Calculated properties

- Zn2HgTe3 (space group Cc): HSE06 theoretical lowest direct bandgap 1.44 eV
- PrCuO2 (space group R-3m): r2SCAN+rVV10 (remark: 4f moments left out) magnetization M 0.00 μB per atom